A C atom (bonded to H, 2 C and Ru; one of 5 alike) of intact adsorbed (2,4-dimethylpentadienyl)(ethylcyclopentadienyl)ruthenium on dried amorphous SiO2 substrate with exposed, strained silicon sites and 1.4 × 10¹⁴ free OH groups per cm² (surface coverage 0.69 nm⁻²) was studied in PBEsol ΔSCF on r2SCAN+rVV10 geometries (remark: not checked against measurements; one small patch, and a learned potential made the glass; the surface is metastable, as it has a lower form), where its core-level C 1s binding-energy shift (relative to C bonded to H, 2 C and Ru in gaseous Ru(EtCp)(dmpd), 1.42, 1.43 and 2.20 Å from its heavy neighbours) equals 1.90 eV.